First-principles data

Sr3Cu11 [Immm] was studied in DFT-r2SCAN, where its real part of the relative permittivity at 633 nm equals -8.5 and its absorptive part ε_2 of the complex permittivity for 633 nm light equals 11.